{"formula": "Sr₂AcYO₄I₂", "sg": "Amm2", "xc": "r²SCAN", "average distance between Y and its 4 nearest neighbours [angstrom]": 2.193}